DFT results

compound & space group & system & experimental value & functional & result \\
\hline
TaRuCo2 & I4/mmm & +0.8% biaxial strain in the (001) plane & - & LDA (VWN) & electronic density of states near the Fermi level (within about 0.2 eV) 0.896 states/eV per atom; avg. Fermi velocity vF 2.814 10⁵ m/s \\
HfTiNbGa & P4mm & - & - & r2SCAN+SOC & volume 18 Å^3/atom \\
Ru4IrPtNi2Al8 & Fmm2 & - & - & MACE-MPA-0 (machine-learned potential) & volume 13 Å^3/atom \\
CdS & P42/mnm & - & CdS (wurtzite, P63mc): band gap = 2.5 eV (bulk) & GAM & calculated energy gap 1.4 eV \\